Computed values

r2SCAN+rVV10 predicts that orthorhombic Rb2MgS2 [Ibam, orthorhombic] has a ΔE_f of -1.52 eV/atom. r²SCAN predicts that Si2SeS3 [C2] has an average volume per atom of 25.4 Å3/atom. r2SCAN+rVV10 gives orthorhombic BiZr4Te3 [Pmmn, orthorhombic] a modulus of elasticity in shear of 36 GPa and a Young's modulus E of 87 GPa. r²SCAN predicts that orthorhombic Zr2GaSi2Sb [Cmcm, orthorhombic] has an average volume per atom of 19.0 Å3/atom. r²SCAN predicts that the (001) face of tetragonal GeSi3 [P-4m2, tetragonal] (remark: may be polar) has a surface energy of 1.35 J/m2. an optimally tuned hybrid (PBE-based) predicts that orthorhombic ScH2Br [Pca2_1, orthorhombic] has a tuned short-range exact-exchange mixing parameter of 29.1 % and a second central moment of the Wannier function used in the tuning procedure of 1.71 Å². r²SCAN gives the (0001) face of tsumoite (BiTe) an E_vac − E_F of 4.60 eV. r²SCAN predicts that cubic Ti3VRe2O [Fd-3m, cubic] has a D_calc of 10.02 g/cc, a cohesive energy of 6.28 eV/atom and a DOS at E_F of 0.362 per eV per atom. r2SCANh gives monoclinic In15IrSi8O40 [P2, monoclinic] an average volume per atom of 14.1 Å3/atom. r²SCAN gives cubic MgCo8Al7 [Pm-3m, cubic] a bulk elastic modulus of 187 GPa. r²SCAN gives the (211) face of orthorhombic TbFeB4 [Pbam, orthorhombic] a surface energy of 2.21 J/m2. r2SCAN+U+rVV10 predicts that triclinic Tl23Cu7AuTcBr48 [P-1, triclinic] has a D_calc of 6.41 g/cc, an energy relative to competing phases of 26 meV/atom and a DOS at E_F of 0.11 per eV per atom. r²SCAN gives the (001) surface of Ba2Sr2NiCu4Ga [P21/m] (no spin) an E_vac − E_F of 2.30 eV. r2SCAN+rVV10 gives BiI3 [Cmcm] a ΔE_f of -0.44 eV/atom. When BiI3 (AsI3 type, R-3) is measured, the formation enthalpy is -36 kcal/mol (298 K). r²SCAN gives monoclinic Li2As7Te12 [Cm, monoclinic] a modulus of elasticity in shear of 10 GPa and a Young's modulus E of 27 GPa. r²SCAN gives Er2Sn2O7 pyrochlore an optical dielectric constant calculated with r2SCAN of 4.00. r2SCAN+rVV10 gives orthorhombic Ga2SeS2 [Cmc2_1, orthorhombic] a D_calc of 4.43 g/cc, an energy relative to competing phases of 81 meV/atom and a cohesive energy of 3.66 eV/atom. RPBE gives the (1110) face of tetragonal TiNi6Pt4ZnAl8 [P4mm, tetragonal] a RPBE ΔE_ads(*C) of 2.65 eV. r²SCAN gives the (010) surface of Lu2Th(CN2)5 [Pmmm] a surface energy of 0.62 J/m2. r2SCAN+rVV10 predicts that rhombohedral Ba2NdN2 [R-3m, rhombohedral] (remark: 4f levels left out) has an ionisation energy of a free-standing layer of 3.22 eV, a work function difference ΔΦ between the two faces of a free-standing layer of 0.00 eV, a theoretical band gap shift of the free-standing single layer relative to the bulk of 0.00 eV and an energy per unit area required to peel a layer from the bulk of 48.3 meV Å⁻². r²SCAN gives orthorhombic Sc4As3Se [Cmmm, orthorhombic] a bulk elastic modulus of 91 GPa. HSE gives orthorhombic MgGaI3 [Pnma, orthorhombic] a theoretical direct band gap of 3.49 eV. r2SCANh predicts that Ag8Cu7Al16RhS32 [P-42m] has a site magnetic moment (max.) of 1.26 μB and a J_s of 0.02 T. r2SCAN+rVV10 predicts that rhombohedral Sr2CaCd2As2Se2 [R-3m, rhombohedral] has a ΔE_f of -1.47 eV/atom.